Calculated properties

compound  space group  case  theory  remark  result
Ge2SiN4  Pm  C substituting for N (site 3 of 8), 1 in 16  PBE  -  net spin magnetic moment per cell 1 Bohr magnetons; largest local spin magnetic moment μ$_{spin}$ 0.243 Bohr magnetons
Bi2 S1 Sb2 Te5  P-1, triclinic  neutral S antisite on the Sb site, 30-atom cell  r2SCAN+D3(BJ)  doubtful: the moment doesn't fit the electron count, so bands are partly filled on this k-mesh  net spin magnetic moment per cell 0.833 Bohr magnetons; largest local spin magnetic moment μ$_{spin}$ 0.161 Bohr magnetons
C1 O4 Si1  P2$_{1}$, monoclinic  Al substitutional on C, 1 in 4  PBEsol  -  net spin magnetic moment per cell 1 Bohr magnetons; largest local spin magnetic moment μ$_{spin}$ 0.150 Bohr magnetons
Al1 As4 Ga1 In2  P-42m, tetragonal  neutral vacant In site, 32-atom cell  PBE  doubtful: the moment doesn't fit the electron count, so bands are partly filled on this k-mesh  net spin magnetic moment per cell 0.887 Bohr magnetons; largest local spin magnetic moment μ$_{spin}$ 0.068 Bohr magnetons
B1 Br1 N2 Sr2  R-3m, rhombohedral  neutral vacant N site, 24-atom cell  PBEsol  -  net spin magnetic moment per cell 0.925 Bohr magnetons; largest local spin magnetic moment μ$_{spin}$ 0.072 Bohr magnetons
ordered Sc$_{0.75}$Al$_{0.25}$N  Pm-3m, cubic  neutral vacant N site (next to 2 Al and 4 Sc), 32-atom cell  PBEsol  doubtful  net spin magnetic moment per cell 0.193 Bohr magnetons; largest local spin magnetic moment μ$_{spin}$ 0.010 Bohr magnetons
ordered W$_{0.75}$Mo$_{0.25}$S$_{2}$  P-6m2, hexagonal  neutral vacant Mo site, 48-atom cell  PBE+D3(BJ)  doubtful: the moment doesn't fit the electron count, so bands are partly filled on this k-mesh  net spin magnetic moment per cell 1.772 Bohr magnetons; largest local spin magnetic moment μ$_{spin}$ 0.247 Bohr magnetons
CrOCl (chromium(III) oxychloride)  -  Sn substitutional on Cr in a sheet, 1 in 8  PBE+U  -  net spin magnetic moment per cell 20 Bohr magnetons; largest local spin magnetic moment μ$_{spin}$ 2.993 Bohr magnetons
Li2 Nb1 O6 Ta1  R3, rhombohedral  neutral vacant Li site (site 1 of 2), 40-atom cell  r2SCAN  -  net spin magnetic moment per cell 0.995 Bohr magnetons; largest local spin magnetic moment μ$_{spin}$ 0.067 Bohr magnetons
HfZrO4  I41/a  Ta substituting for Hf, 1 in 4  PBEsol  doubtful: the moment doesn't fit the electron count, so bands are partly filled on this k-mesh  net spin magnetic moment per cell 0.888 Bohr magnetons; largest local spin magnetic moment μ$_{spin}$ 0.572 Bohr magnetons
CsMgCl$_{3}$ (cesium magnesium chloride)  P6$_{3}$/mmc, hexagonal  S substitutional on Cl, 1 in 18  TPSS  -  net spin magnetic moment per cell 1 Bohr magnetons; largest local spin magnetic moment μ$_{spin}$ 0.501 Bohr magnetons
Al1 In1 O6 Sc1 Y1  R3, rhombohedral  Si substitutional on Al, 1 in 4  PBEsol  doubtful  net spin magnetic moment per cell 0.366 Bohr magnetons; largest local spin magnetic moment μ$_{spin}$ 0.013 Bohr magnetons
Co3O4  Fd-3m  neutral Co vacancy (4-fold site), 28-atom cell  MS2  -  net spin magnetic moment per cell 0.952 Bohr magnetons; largest local spin magnetic moment μ$_{spin}$ 2.543 Bohr magnetons
ordered Mg$_{0.4}$Zn$_{0.6}$O  Cm, monoclinic  neutral vacant Zn site (site 2 of 3), 30-atom cell  PBEsol  -  net spin magnetic moment per cell 2 Bohr magnetons; largest local spin magnetic moment μ$_{spin}$ 0.257 Bohr magnetons
zircon-type BTaO$_{4}$  -  Mo substitutional on Ta, 1 in 6  WC  -  net spin magnetic moment per cell 1 Bohr magnetons; largest local spin magnetic moment μ$_{spin}$ 0.722 Bohr magnetons
CeAl$_{2}$ (cerium dialuminide)  Fd-3m, cubic  neutral vacant Ce site, 24-atom cell  PBEsol  doubtful  net spin magnetic moment per cell 5.812 Bohr magnetons